First-principles data

r²SCAN gives Br at an interstitial site (Br_i) in hexagonal Ti5Si3 (P63/mcm, hexagonal) (ground-state configuration, Br adjacent to 6 Ti) a Br vibrational energy ħω (lowest of three modes, frozen host lattice) of 27 meV, a second-lowest of the three local vibrational mode energies of Br (host atoms fixed) of 28 meV and an energy of the highest of the three local vibrational modes of Br in a frozen host lattice of 28 meV.